| formula | system | functional | remark | result |
|---|---|---|---|---|
| manganese-doped zinc blende ZnO, 16.7 at.% on the cation sublattice | 0 GPa, Zn<sub>40</sub>Mn<sub>8</sub>O<sub>48</sub> quasirandom supercell, single configuration | LDA | not checked against measurements; a structure has almost no gap, so the k-mesh may be too coarse; an electronic state is unsure | total energy difference with respect to the wurtzite phase 9.5 meV per formula unit |
| amorphous oxide of In and Ga in the atomic ratio 1:5 | O atom (bonded to 3 Ga; 3.28 Å from the defect) at interstitial H (charge -1; as H on metal; nearest metals Ga at 1.5 Å, Ga at 2.7 Å, Ga at 2.8 Å, Ga at 2.9 Å and Ga at 3.1 Å) | LAK on r²SCAN geometries | such values missed their lab check; a learned potential made the glass; usually not the lowest form at this charge; the sign means little, as η is near 1 | C_Q(¹⁷O) -4.82 MHz |